Simulation summary

Crystal; Case; Functional; Remark; Mean length of the C-Hf bonds to the surface [Å]; Mean length of the O-Hf bonds to the surface [Å]; Mean Bader charge of a molecule's largest adsorbed fragment [e]; Change in the cell's dipole moment from the uninhibited surface (positive if its positive end points outward) [e Å]
amorphous HfO2 with 6.7 OH per nm²; full inhibitor layer of acetic acid (bound by AcOH + OH* → C2H3O2* + H2O), 1.19 nm² cell, 6.7 molecules per nm²; r2SCAN+rVV10; one patch of a glass that a learned potential made; 2.74; 2.26; -0.74; 0.26